Simulation summary

crystal; space group; method; remark; highest phonon wavenumber at q = 0 (without LO–TO splitting) [1/cm]
rutile WO2; P42/mnm; r2SCAN meta-GGA; without LO-TO splitting; 732